crystal; system; method; remark; quadrupole coupling C_Q of ⁷¹Ga [MHz]; field-gradient asymmetry η
amorphous InGaZnO4 (cooled at 3 K/ps); "Ga atom (bonded to 5 O; 3.51 Å from the defect) at interstitial H (charge -1; as a hydroxyl; nearest metals Ga at 2.4 Å, In at 2.5 Å, In at 2.8 Å, In at 3.2 Å and Zn at 3.3 Å)"; r2SCAN meta-GGA; "such values missed their lab check; a learned potential made the glass; it may ionize in a larger cell; metals trap two of the electrons, and in HSE06 such forms are almost never as stable as charge +1; includes a lasting rearrangement of the glass"; -8.8; 0.28